DFT results

The reaction Ge2H6(g) → Ge2H5* + H* (dissociative adsorption) at two top atoms that surface each other across a trough (bare Si and bare Si) on H-terminated Si(110) except at the reaction site (1.25 nm² surface cell) was studied in r²SCAN+rVV10 (remark: this method missed its lab check on barriers; a barrierless path may exist), where its ΔE‡ (from the adsorbed state) equals 0.06 eV, its energy of the transition state above the separated reactants equals -0.26 eV, its energy barrier of the reverse step equals 2.39 eV and its overall reaction barrier, maximum energy rise from any state to a subsequent state equals 0.06 eV.
Within rev-vdW-DF2//r²SCAN+rVV10, the etch step (*O)2(*S)SiF + HCl(g) → (*O)(*S)SiClF + *OH (HCl breaking the Si-O back bond; S in place of one of the site's O neighbours) on hydroxylated (101) surface of α-cristobalite SiO₂ with 4.9 single silanol groups nm⁻² (1.63 nm² surface cell) (remark: r2SCAN+rVV10 missed its lab check on barriers) is found to have a barrier height measured from the adsorbed state of 1.41 eV, a ΔE_TS (relative to the separated reactants) of 1.10 eV and an E_b,rev of 0.27 eV.